DFT results

tetragonal InNi2Pu2 [P4/mbm], neutral Ni-on-Pu antisite, supercell size: 30 atoms | DFT (LDA) (remark: not the ground state) | density of states within about 0.4 eV of the Fermi level: 2.628 states/eV per atom | spin polarisation near the Fermi level: 75.64 % | net spin moment of the cell: 55.71 μB | largest spin moment on one atom: 4.564 μB
Zr5CaN6, thin film exposing the (010) face, around 15 Å thick, {110} surface in the parent cubic setting, substitutional O on the outermost N sites | DFT-PBEsol | work function: 3.0 eV